First-principles data

Compound, Symmetry, Case, Theory, Remark, Result
HfPdIn, P31m, "Hg(In), on 1 of 9 sublattice sites", HSE06, -, substitution energy 0.35 eV
CaMg2Cu2, I4/mmm, "Cu(i) (q = 0), 25-site supercell, all Δμ = 0 relative to the elemental phases", optB86b-vdW, doubtful: it includes the strain energy of another functional's geometry, E_form 1.04 eV
MgYZn4, P6/mmm, "Sn(Mg), on 1 of 6 sublattice sites", r2SCAN-L, -, N(E) within ~0.4 eV of EF 0.437 states/eV per atom
rock-salt SnSe, Fm-3m, "Ir substituting for Sn, 1 in 16", vdW-DF2, doubtful, cell spin magnetic moment 0.995 Bohr magnetons; maximum spin magnetic moment on a single atom 0.329 Bohr magnetons
Sc8C4S2TeSe, Imm2, -, LDA, -, N(E) within ~0.4 eV of EF 0.168 states/eV per atom
NaNiO6I, P312, "(11-20) surface, 7.4 Å film", PBEsol+DMFT, -, maximum long-time d-shell magnetic moment in the paramagnetic phase 1.752 Bohr magnetons; largest instantaneous d-shell magnetic moment 1.981 Bohr magnetons
RbZn2BO3Br2, R32, "V(B) (q = 0), periodic cell with 36 atoms", PBEsol, -, cell spin magnetic moment 3 Bohr magnetons; maximum spin magnetic moment on a single atom 0.785 Bohr magnetons
Ni2PTe2, P63/mmc, -, r2SCAN+D3(BJ), -, N(E) within ~0.2 eV of EF 0.508 states/eV per atom